Simulation summary

## Pd2CuIn (space group P4/mmm, tetragonal), Li(Cu), substituted fraction x = 1/8
r2SCAN results
lattice constant a: 4.070 Å
lattice constant c: 3.692 Å
mean distance from the doped site to its 12 nearest neighbours: 2.802 Å
change in volume per atom: 0.274 %

## Sr4Al2Ge2AsP (space group Pm, monoclinic)
PBE0-1/3 results
computed band gap: 1.80 eV

## PbSnS2 (space group P1, triclinic)
HSE06 results
remark: doubtful: this method may have relaxed the cell to another structure than the given one
computed widest gap near the Fermi level: 0.465 eV
computed gap between filled and empty levels: 0.465 eV
experiment: PbSnS2 (Pnma): optical gap 1.05 eV

## GeSiN2O (space group Cc, monoclinic), Ga(Si), with 16.7% gallium
BLYP results
net spin moment of the cell: 1 μB
largest spin moment on one atom: 0.164 μB

## PtCu3 (space group Pm-3m, cubic), Li(Cu), substituted fraction x = 1/24
HISS results
density of states within about 0.4 eV of the Fermi level: 0.227 states/eV per atom

## plutonium trichloride (0001) surface (space group P63/m, hexagonal), 8.3 Å thick film
r2SCAN results
remark: doubtful
work function: 5.17 eV

## PtPd2Au (11-20) surface (space group R-3m, rhombohedral), 11.1 Å thick film
optB88-vdW results
density of states within about 0.2 eV of the Fermi level: 1.542 states/eV per atom

## GeSi15 (space group Pmm2, orthorhombic), neutral v(Si) (site 3 of 11), 32-atom simulation cell, Ge-rich chemical potentials
LDA results
remark: doubtful: it includes the strain energy of another functional's geometry
formation energy: 3.50 eV

## In3Ga2Sn2 (100) surface (space group C2/m, monoclinic), 10.2 Å thick film
vdW-DF-C09 results
work function: 3.93 eV

## WTi2O6 (10-10) surface (space group P-31m, trigonal), 4.3 Å thick film
HSEsol results
remark: doubtful: this k-mesh is coarse for a metal
work function: 3.22 eV

## Co2Ni, (001)-oriented film, ~10 Å thick ({100} of the parent cubic lattice), outermost Co replaced by Fe
HSEsol results
net magnetic moment: 1.77 μB/atom

## ErScP2O8 (space group I-4m2, tetragonal)
r²SCAN+rVV10 results
largest spin moment on one atom: 2.906 μB